Computed values

compound, symmetry, system, functional, remark, result
"orthorhombic (oIII, Pca2_1) ZrO2 with 3.12% of its oxygen sites left vacant without charge compensation", -, "clamped to the polar phase's (001) plane at -2% biaxial strain, in its own lowest orientation, Zr32O62 cell", GGA-PBEsol, not checked against measurements, pseudocubic short-axis length 4.951 Å; median of the three pseudocubic lattice parameters 5.149 Å; maximum pseudocubic lattice parameter 5.267 Å
zircon (ZrSiO4), -, "yttrium-for-zirconium substitution, net spin 1 μB at charge 0 and 0 μB at charge -1", HSE06 + one-dimensional multiphonon theory, "the carrier changes its orbital on the way; depends on the cell's size; from an extrapolated curve; other routes probably dominate; near or past the s-wave limit, so it only shows fast capture; such values missed their lab check badly, and real capture can be far faster", "direct multiphonon-emission cross section for valence-band hole capture at 300 K, q = -1 5.7e-15 cm²; direct multiphonon-emission cross section for valence-band hole capture at 450 K, q = -1 1.2e-14 cm²; hole trapping coefficient at 300 K via direct multiphonon emission, trap charge state -1 prior to capture 3.4e-08 cm³/s; activation energy of the hole capture cross section near 300 K for charge state -1 0.06 eV"
H2 adsorbed on the Al/Ir-terminated (110) surface of IrAl precovered with Al at 3.9 nm⁻², -, 1.02 nm² cell, r2SCAN+rVV10//rev-vdW-DF2, the same calculation in rev-vdW-DF2 missed its lab check on clean surfaces, ΔE_ads (negative for stable adsorption) -0.06 eV
hafnium diboride, P6/mmm, "dissolved Mg, rich limits set by the pure elements or spontaneous vacancies, ignoring other compounds", RPBE on r2SCAN geometries, not checked against measurements; may not be converged with the cell's size; this route is in doubt, "equilibrium interstitial diffusion activation energy Q in the Hf-rich limit, measured from its lowest-energy site 11.11 eV; equilibrium interstitial diffusion activation energy Q in the B-rich limit, measured from its lowest-energy site 14.05 eV"
clean Mo(110), -, "surface Mo atom (bonded to 10 Mo, and to F of the adsorbate; level with the adsorbate-free surface's top heavy atom; one of 5 alike) beside reacted SF4 (split into S (on Mo) and 4 × F (on Mo)), coverage 0.89 per nm²", r2SCAN ΔSCF on r2SCAN+rVV10 geometries, "its lab check passed, but had no case like this; other products may be lower", "Mo 3d5/2 binding energy (referenced to the Fermi level, calibrated to one measured line) 227.81 eV; Mo 3d5/2 binding energy shift relative to the substrate peak -0.08 eV; Mo 3d5/2 BE shift from the substrate line (initial-state part only) 0.02 eV; final-state relaxation term in BE(Mo 3d5/2) − BE(substrate Mo 3d5/2) -0.10 eV"
chlorinated alpha-Al2O3 (0001) with 5.1 terminal Cl per nm² plus 5.1 bridging OH per nm², -, "N atom (in C9H24HfN3; bonded to 2 C and Hf, and to Al of the surface; one of 2 alike) of the adsorbed product of the step O-H* + Hf(NEtMe)4 → O-Hf(NEtMe)3* + HNEtMe, coverage 0.73 per nm²", HSE06 ΔSCF on r2SCAN+rVV10 geometries, not checked against measurements; the product may have lower forms, EB(N 1s) − EB(N 1s of N bonded to 2 C and one Hf in gaseous TEMAH) 2.59 eV
wurtzite AlN, P63mc, "S on N's site next to Zr on Al's site, charge -1, spin 1/2, about C1 symmetry, nucleus: S with 3 Al at 2.18 to 2.19 Å and 1 Zr at 2.42 Å, part of the defect, 2.42 Å from the atom with the most spin", HSE, the ground state is unsure; the isotropic part lacks core polarization, ³³S Fermi contact hyperfine coupling -10.7 MHz; ³³S axial hyperfine coupling constant b (where A∥ = a + 2b) -0.34 MHz
copper dialuminide, I4/mcm, "Mn-F pair (Mn on Cu's site and interstitial F), θ phase structure, 96-site supercell, 3.31 Å apart, sharing 1 host neighbour, F beside 2 Al", r²SCAN, not checked against measurements; the functionals find different magnetic states, binding energy (positive for attraction) 0.013 eV
amorphous Ga-Zn-O with Ga:Zn = 2:1, -, "Zn atom (bonded to 4 O at 1.91 to 2.09 Å) (the higher in coupling of 2 such), defect-free, quenched sample 3", LAK on r2SCAN geometries, such values missed their lab check; a learned potential made the glass, ⁶⁷Zn quadrupolar coupling constant C_Q 25.3 MHz
"4H-SiC:Zn (P63mc, 1.56% of Si sites, [Zn] = 7.6×10²⁰ cm⁻³)", -, "periodic array of neutral dopants, site beside 4 C (hexagonal), at the undoped r2SCAN lattice, site symmetry 3m, no spin-orbit coupling", HSE06 on r2SCAN geometries, "not checked against measurements; another form is close in energy, and other methods may prefer it", total magnetization per dopant atom 2 μ_B; magnetic moment of the zinc atom 0.17 μ_B; magnetic moment on the atoms neighboring Zn 0.68 μ_B
bare (110)-oriented GaAs substrate, -, "etch step *AsH2 + *AsH → *As + AsH3(g) (AsH3 forming from AsH2 and a neighbouring AsH; once the site has reacted with 3 HBr), 1.35 nm² cell", r2SCAN+rVV10, not checked against measurements; other bonds change too; the initial surface may have a lower form, "reaction energy (to the separated products, at the best site found) 0.96 eV"
protolytic elimination of C2H6 from GaH2(C2H5) + H2 to form GaH3 in the gas phase, -, -, ωB97X-D3(BJ), -, "reacting Ga-C bond length in reactant 1 1.97 Å; Ga-C Mayer BO (reacting bond, reactant 1) 1.01; Hirshfeld charge of Ga in the first reactant 0.42 e; d(H–H) of the reacting bond in the second reactant 0.76 Å; Mayer bond order (MBO) of the second reactant's reacting H–H bond 1.00"